DFT results

Crystal	System	Functional	Remark	Result
H-covered Ge(100) at 1.6 H atoms/nm², starting from the clean p(2×2) buckled-dimer surface	1.28 nm² surface cell	rev-vdW-DF2//r2SCAN+rVV10	r2SCAN+rVV10 missed its lab check on level shifts	shift of the vacuum level from the unmodified surface (against the potential deep in the slab) 0.00 eV
isolated slab with 6 metal-atom layers built from bulk P42/nmc HfO2 in the (110) orientation	top and bottom surfaces each with 2 NH3 added per 26 Å², Miller indices of the 3.6 × 3.6 × 5.2 Å cell	PBEsol on r2SCAN+rVV10 geometries	not checked against measurements; the film left that phase as it relaxed, and what it became depends on the search; the phase may yet survive in DFT	excess energy per surface area (mean of both faces, relative to the crystal and free NH3 at 0 K) 0.241 J/m²; energy relative to the bulk monoclinic (P21/c) phase and free NH3 at 0 K 199.9 meV per cation
AlF3/α-AlF3(01-12) with one AlF3 unit added	reaction Al(NMe2)* + F* + Ga(NMe2)3(g) → Al(NMe2)2* + GaF(NMe2)2(g) at the added Al atom (originally bonded to 5 F), 1.92 nm² surface cell	ωB97M-V//r2SCAN+rVV10	not checked against measurements	reaction energy of the ligand's uptake 0.05 eV
sublimation In2(CH2SiMe3)4(OiPr)2(s) → In2(CH2SiMe3)4(OiPr)2(g) (CH2SiMe3 has SMILES C[Si](C)(C)[CH2-])	molecular crystal, SG P-1, 2 f.u./primitive cell	r2SCAN-D4//rev-vdW-DF2	the same calculation in rev-vdW-DF2 missed its lab check on differences between like compounds	static sublimation energy (no vibrations) 141.3 kJ/mol; sublimation enthalpy at 298 K (estimated as the static energy minus 2RT) 136.3 kJ/mol; D4 dispersion part of the static sublimation energy 106.6 kJ/mol
isolated Be⁰–Nb⁰ atom pair	lowest-energy state found, zero impact parameter, as a function of c.m. collision energy	scalar-relativistic PBE0	not checked against measurements	distance of closest approach (at 1 eV) 1.739 Å; distance of closest approach (at 3 eV) 1.565 Å; distance of closest approach (at 10 eV) 1.265 Å; distance of closest approach (at 30 eV) 1.017 Å; distance of closest approach (at 100 eV) 0.765 Å; distance of closest approach (at 300 eV) 0.543 Å
chd adsorbed on Ru(0001) precovered with 1.9 C6H6 per nm²	1.59 nm² cell, chd: 1,3-cyclohexadiene	RPBE//rev-vdW-DF2	the same calculation in rev-vdW-DF2 missed its lab check on clean surfaces	adsorption energy (negative if bound) 0.51 eV
aluminum nitride	point defect C_N, charge +1, spin 1, about C1 symmetry, nucleus: Al with 3 N at 1.85 Å and 1 C at 2.15 Å, 2.15 Å from the atom with the most spin	PBEsol on HSE06 geometries	the isotropic part lacks core polarization	isotropic ²⁷Al hyperfine coupling a -3.27 MHz; axial ²⁷Al hyperfine coupling b (A∥ = a + 2b) 6.54 MHz
the reaction BH2OH* → BH2* + OH* on W(110)	-	RPBE//rev-vdW-DF2	not checked against measurements	reaction energy (each species adsorbed separately) -0.08 eV